Calculated properties

At the LDA level, zinc blende Al₀.₇₅Sc₀.₂₅N co-doped with 4.17% Mg and 4.17% Zr on the cation sites (stress-free, one quasi-random Al32Sc12Zr2Mg2N48 cell) (remark: not checked against measurements) shows a relative energy with respect to the wurtzite phase of 113.6 meV per formula unit.
At the HSE06 level, an Al substitutional on Hf complexed with a Nb substitutional on Hf in monoclinic HfO₂ (space group P2₁/c) (charge +1, spin 1/2, about C1 symmetry, nucleus: O with 1 Al at 2.07 Å and 2 Hf at 2.28 to 2.32 Å, with the most spin) (remark: a lower, rearranged state exists) shows a smallest-magnitude principal value of the ¹⁷O hyperfine tensor of 76.7 MHz, a ¹⁷O HFC principal value Aii (second largest in magnitude) of 77.6 MHz, a ¹⁷O A-tensor eigenvalue of largest magnitude of -307 MHz and a core correction A1c to the ¹⁷O Fermi-contact hyperfine coupling of 109 MHz.
At the rev-vdW-DF2 level, an ordered monolayer of the phosphonic acid C6H2F5O3P (R-PO(OH)2 → RPO3H* + ½ H2, R = pentafluorophenyl) on bare Ir(111) (2.62 molecules per nm², 1 per cell) (remark: not checked against measurements; a thicker slab probably binds a little more strongly) shows a per-molecule reaction energy ΔEr (from the uncoated surface and gaseous reactant, ΔEr < 0 favorable) of -1.49 eV and an areal reaction energy ΔE/A (uncoated surface and gas as reference, ΔE < 0 favorable) of -3.9 eV/nm².
At the HSE06 level, a Ce substitutional on Zn in ZnInGaO₄ (space group R3m) (ordered model, charge +2) (remark: its small supercell probably lowers the symmetry) shows a distance between Ce and its nearest O neighbour of 2.09 Å, a bond-stretching force constant k between Ce and its nearest O neighbor of 10.2 eV/Å², an interatomic distance r_Ce–O (2nd nearest O) of 2.10 Å, a Ce–O stretching force constant for the 2nd nearest O atom of 10.8 eV/Å², an interatomic distance r(Ce–O) to the 3rd through 4th closest O atoms of 2.12 Å and a Ce–O stretching force constant for the 3rd to 4th nearest O atoms of 10.1 eV/Å².
According to r2SCAN on HSE06 geometries, a substitutional C impurity complexed with a single vacancy in diamond-cubic Ge (space group Fd3̄m) (at the measured lattice, charge -3, spin 1/2, about Cs symmetry, nucleus: Ge with 1 C at 1.99 Å and 3 Ge at 2.49 to 2.51 Å, 1.99 Å from the atom with the most spin, mean of 3 alike) (remark: the isotropic part lacks core polarization) has an isotropic hyperfine coupling A_iso of the ⁷³Ge nucleus of 8.61 MHz and an anisotropic ⁷³Ge hyperfine coupling constant b (A∥ = a + 2b) of -0.59 MHz.
At the HSE06 level, an O atom (bonded to 1 H at 0.97 Å and 2 In at 2.10 to 2.22 Å; bonded to the added H; 5.8 Å into the amorphous In2O3 from the interface) at an O vacancy with added 2 H (charge +4; 5.2 Å into the amorphous In2O3 from the interface) in a stack of all-amorphous HfO₂-on-In₂O₃ stack (remark: one small model of the interface; includes a wider rearrangement of the stack; an unsure alignment; the passivant doesn't stay bonded at the defect) shows a q_O (IAO, ground state) of -0.75 e.
According to r²SCAN, a Ti substitutional on B in c-BAs (in its lowest form at each charge) (remark: not checked against measurements) has a V_rel (q = -1, EF = VBM) of 20.5 Å³, a relaxation volume (charge state -1, electron reservoir at the CBM) of 21.7 Å³, a change in formation energy per unit tensile biaxial strain in the (001) plane for charge state -1 with the Fermi level at the valence band maximum of -278 meV/% and a strain sensitivity of the charged-state formation energy at the VBM, q = -1, uniaxial tensile stress along [110], signed per unit tensile strain of -137 meV/%.
According to G0W0@ωB97X-D3(BJ)//ωB97X-D3(BJ), gaseous B(vinyl)Cl2 (name: dichloro(vinyl)borane) has a binding energy of the occupied level numbered 1 from the HOMO, degenerate sets counted once of 10.9 eV, a binding energy of the occupied level numbered 2 from the HOMO, degenerate sets counted once of 11.7 eV, a binding energy of the occupied level numbered 3 from the HOMO, degenerate sets counted once of 11.9 eV, a binding energy of the occupied level numbered 4 from the HOMO, degenerate sets counted once of 12.1 eV, a binding energy of the occupied level numbered 5 from the HOMO, degenerate sets counted once of 13.4 eV and a binding energy of the occupied level numbered 6 from the HOMO, degenerate sets counted once of 13.5 eV.